Calculated properties

B2 RuTi (space group Pm3̄m, No. 221), pressure: 4.5 GPa; DFT (PBEsol); electron-phonon coupling strength λ: 0.139; electron MFP at room temperature: 35.03 nm
Na₂ClF (space group P4/mmm, No. 123); BLYP; volume: 19.4 Å^3/atom
2H-SiC (space group P63mc), -0.75% biaxial strain in the (10-10) plane; HSE06@PBE; calculated electronic band gap: 3.18 eV [experiment: unstrained SiC (2H, P63mc): band gap 3.2 eV]
InCuNi (space group I4mm, No. 107); BLYP; volume: 15.6 Å^3/atom
GaScY₂N₄ (space group R3̄m, No. 166); DFT (PBEsol); calculated smallest direct gap: 1.339 eV
MgY (space group Pm3̄m, No. 221), at the lattice parameters of YIr; DFT (LDA); DOS near EF (about ±0.2 eV): 0.763 states/eV per atom; mean Fermi speed: 3.782 10⁵ m/s
CdZn2SSe2 (space group I-4m2), on the lattice of MgZn2SSe2; DFT (PBE); harmonic mean of the directional hole effective masses: 0.248 m0
GaF₃ (space group R3̄c, No. 167); GLLB-SC (remark: doubtful); harmonic mean of the directional hole effective masses: 5.492 m0
ordered K₁.₇₅Li₀.₂₅S (space group P4̄3m, No. 215); DFT (LDA); volume: 29.2 Å^3/atom
Re (space group Fm3̄m, No. 225); DFT (PBEsol); cell parameter a: 3.880 Å; density ρ: 21.17 g/cm3; nearest-neighbor distance averaged over all atoms: 2.744 Å [experiment: Re (hcp, P63/mmc): density 21 g/cm³ (293 K)]
AlSc₂N₃ (space group P3̄m1, No. 164); DFT (PBEsol); calculated smallest direct gap: 1.774 eV
PbMgLi₂ (space group Fm3̄m, No. 225); DFT (r2SCAN); DOS near EF (about ±0.2 eV): 0.222 states/eV per atom; mean Fermi speed: 8.849 10⁵ m/s